{"formula": "Eu", "sg": "Im-3m", "xc": "vdW-DF2", "sound velocity, longitudinal [km/s]": 2.15, "vT [km/s]": 1.22, "θD [K]": 108, "experiment": "Eu (bcc, Im-3m): Debye temperature 127 K"}